Calculated properties

## RuCoAl₂ in Fm-3m
GGA-PBE results
a-axis lattice constant: 5.869 Å
ρ: 7.028 g cm⁻³
avg. NN distance r_NN: 2.542 Å
shortest Ru–X distance (X in the first shell): 2.542 Å
longest Ru bond length in the first coordination shell: 2.542 Å